* adlayer of AlCl on the Al-terminated (100) surface of NiAl, 1.0 nm² cell: r2SCAN+rVV10//rev-vdW-DF2 (remark: not checked against measurements) average adsorption energy per adsorbate at a coverage of 8.0 nm⁻² (negative if bound) -2.67 eV, average adsorption energy per adsorbate at a coverage of 9.0 nm⁻² (negative if bound) -2.59 eV, average adsorption energy per adsorbate at a coverage of 10.0 nm⁻² (negative if bound) -2.43 eV
* zincite (zinc monoxide), As incorporated on the O sublattice, net spin 0 μB at charge +3 and 1 μB at charge +2: r2SCAN meta-GGA (remark: it has rearranged away from the named sites; the same atoms are lower as another defect; a lower electronic state was found; one charge is never the lowest (negative U); one vibration describes it poorly; such values missed their lab check) Huang–Rhys factor in charge state +3, starting from the geometry of charge state +2 40, ħω_eff, charge state q = +3, along the +3/+2 configuration coordinate 27 meV, ħω_eff, charge state q = +2, along the +3/+2 configuration coordinate 22 meV
* 4H-carborundum, B incorporated on the Si sublattice complexed with a C-on-Si antisite defect, in its lowest form at each charge: HSE06 hybrid DFT (remark: not checked against measurements) relaxation volume at charge +1, Fermi level at the top of the valence band -12.9 Å3, relaxation volume at charge +1, Fermi level at the bottom of the conduction band -12.6 Å3, strain derivative of the defect formation energy, dE_f/dε, for biaxial tension in the (001) plane, q = +1, EF at the VBM 293 meV/%, dE_f/dε for uniaxial stress ∥ [100] (ε > 0 in tension, q = +1, EF = E_VBM, min. over orientations) 27 meV/%, maximum strain derivative of the defect formation energy over orientations, uniaxial tension along [100], charge state +1, Fermi level at the VBM 172 meV/%
* gaseous RhH(CO)2, name: dicarbonylhydridorhodium: binary-encounter-Bethe (BEB) theory on G0W0 levels//ωB97X-D3(BJ) (remark: not checked against measurements) electron-impact total ionization cross section (TICS) at 50 eV 12.3 Å², electron-impact total ionization cross section (TICS) at 70 eV 13.3 Å², electron-impact total ionization cross section (TICS) at 100 eV 13.2 Å², electron-impact total ionization cross section (TICS) at 200 eV 11.0 Å², electron-impact total ionization cross section (TICS) at 500 eV 6.77 Å², electron-impact total ionization cross section (TICS) at 1000 eV 4.18 Å²
* AlH(CH3)2* + Ti(CH3)Cl3* → AlH(CH3)2Cl* + Ti(CH3)Cl2* on Al3Ti(110) (Al termination): rev-vdW-DF2 dTS(Ti-Cl), breaking bond 3.48 Å, forming Al-Cl bond distance at the TS 3.15 Å, ν‡ (magnitude of the imaginary frequency, fixed slab) 57 cm⁻¹, Bader charge on the adsorbate in the transition state (net) -2.29 e, ZPE correction to the forward barrier -0.03 eV
* first transition state in the aqueous cleavage of the Si-O bond of Si(OH)2-O in the ring Si(OH)2O(SiH2O)2 (a cluster model of strained SiO2) by two HF, 3 further explicit waters, etchant at 1 mol/L, its parts already together, associative path; at this point: Si-F forms: ωB97M-V/SMD//B3LYP-D4 Wiberg bond index (WBI) for the Si-O bond to the departing group 0.69, intrinsic atomic orbital (IAO) charge on the Si center 1.91 e, charge of the departing O atom in the intrinsic atomic orbital basis -1.01 e, Wiberg index of the developing Si···F bond 0.23
* O-vacancy defect near the interface between SiO2 and Si(110), 2.6 Å into the amorphous SiO2 from interface 1, total charge 0, reaction: Si-Si + a free H atom → Si• + H-Si, or a bridge of H: r2SCAN meta-GGA (remark: one path at one site in one model; not checked against measurements) energy change of the reaction (products minus reactants) -1.15 eV
* amorphous In-Ga-Zn oxide (In:Ga:Zn = 2:1:2), H atom (of a hydroxyl; nearest O at 0.981 and 1.97 Å; its O has Zn at 1.96 Å (which has 4 O), Zn at 2.01 Å (4 O), In at 2.28 Å (6 O)) at interstitial H (charge +1; as a hydroxyl; nearest metals Zn at 2.5 Å, Zn at 2.5 Å, Ga at 2.5 Å, In at 2.7 Å and In at 3.2 Å): LAK on r2SCAN geometries (remark: such values missed their lab check, which had only other elements; a learned potential made the glass) quadrupolar coupling C_Q(²H) 0.244 MHz, electric-field-gradient (EFG) asymmetry η 0.02